First-principles data

Formula	Symmetry	Case	Functional	DOS within ~0.2 eV of E_F [states/eV per atom]	Total energy per atom referenced to zero strain [meV atom⁻¹]	σ_uniaxial (tensile > 0) [GPa]
TiPt8	I4/mmm	-0.5% uniaxial strain along [001]	DFT (PBEsol)	0.908	0.220	-0.919